Calculated properties

Crystal & Method & Remark & Result \\
\hline
SiI2CH3(ads) → CH3(ads) + SiI2(ads) on Mo(110) & harmonic transition-state theory on RPBE//rev-vdW-DF2 & a reactant or product has no intact minimum; further bonds break past the saddle & log10 k_fwd (s⁻¹) at 200 °C -0.3; log10 k_fwd (s⁻¹) at 300 °C 1.9; log10 k_fwd (s⁻¹) at 400 °C 3.4 \\
step NH3* + O* → NH2* + OH* on the Si-terminated (112) facet of the tetragonal phase of MoSi2 & harmonic transition-state theory on optB88-vdW//rev-vdW-DF2 & the same calculation in rev-vdW-DF2 missed its lab check on barriers; the surface itself rearranges; the barrier may be too low, as DFT didn't follow the whole path; a lower minimum lies just before the saddle & log₁₀(k1/s⁻¹), forward step, per site with θ = 1 for each adsorbed reactant, T = 200 °C 10.8; log₁₀(k1/s⁻¹), forward step, per site with θ = 1 for each adsorbed reactant, T = 300 °C 11.0; log₁₀(k1/s⁻¹), forward step, per site with θ = 1 for each adsorbed reactant, T = 400 °C 11.1 \\
the reaction TaCl4* → TaCl3* + Cl* on N-terminated ε-TaN(10-11) & harmonic transition-state theory on rev-vdW-DF2 & this method missed its lab check on barriers & log10 k_fwd (s⁻¹) at 200 °C 10.7; log10 k_fwd (s⁻¹) at 300 °C 11.0; log10 k_fwd (s⁻¹) at 400 °C 11.3; log10 of the reverse rate constant in s⁻¹ at 300 °C, per site at unit coverages 4.6 \\
NH3* + Cl* -> NH2* + HCl* on Al/Rh-terminated RhAl (110) & harmonic transition-state theory on r2SCAN+rVV10//rev-vdW-DF2 & the same calculation in rev-vdW-DF2 missed its lab check on barriers; only an estimate, as no saddle converged & log₁₀(k1/s⁻¹), forward step, per site with θ = 1 for each adsorbed reactant, T = 200 °C -3.6; log₁₀(k1/s⁻¹), forward step, per site with θ = 1 for each adsorbed reactant, T = 300 °C -0.8; log₁₀(k1/s⁻¹), forward step, per site with θ = 1 for each adsorbed reactant, T = 400 °C 1.1; log10 of the reverse rate constant in s⁻¹ at 300 °C, per site at unit coverages 11.4 \\
the reaction CH3CH* → CH2CH* + H* on Cu(111) & harmonic transition-state theory on rev-vdW-DF2 & this method missed its lab check on barriers & log10 k_fwd (s⁻¹) at 200 °C 5.1; log10 k_fwd (s⁻¹) at 300 °C 6.4; log10 k_fwd (s⁻¹) at 400 °C 7.3; log10 of the reverse rate constant in s⁻¹ at 300 °C, per site at unit coverages 7.0 \\
the reaction Si2Cl6* → SiCl2SiCl3* + Cl* on Si-terminated CoSi2(111) & harmonic transition-state theory on r2SCAN+rVV10//rev-vdW-DF2 & the same calculation in rev-vdW-DF2 missed its lab check on barriers & log10 k_fwd (s⁻¹) at 200 °C 3.7; log10 k_fwd (s⁻¹) at 300 °C 5.3; log10 k_fwd (s⁻¹) at 400 °C 6.3; log10 of the reverse rate constant in s⁻¹ at 300 °C, per site at unit coverages -4.1; log₁₀ of the surface reaction probability per collision from the gas phase at 300 °C -7.8 \\
the reaction SiH3N(CH3)2* → N(CH3)2* + SiH3* on Co/Si-terminated CoSi(100) & harmonic transition-state theory on rev-vdW-DF2 & this method missed its lab check on barriers; it probably has a faster way to split & log10 k_fwd (s⁻¹) at 200 °C 2.3; log10 k_fwd (s⁻¹) at 300 °C 4.2; log10 k_fwd (s⁻¹) at 400 °C 5.5; log10 of the reverse rate constant in s⁻¹ at 300 °C, per site at unit coverages 3.9; log₁₀ of the surface reaction probability per collision from the gas phase at 300 °C 0.0 \\
reaction SiClOCH(CH2N(CH3)2)(CH3)* → SiOCH(CH2N(CH3)2)(CH3)* + Cl* on Ni/Si-terminated NiSi(010) (axes b < a < c) & harmonic transition-state theory on RPBE//rev-vdW-DF2 & the surface itself rearranges & log10 k_fwd (s⁻¹) at 200 °C 8.2; log10 k_fwd (s⁻¹) at 300 °C 8.9; log10 k_fwd (s⁻¹) at 400 °C 9.5; log10 of the reverse rate constant in s⁻¹ at 300 °C, per site at unit coverages 5.6 \\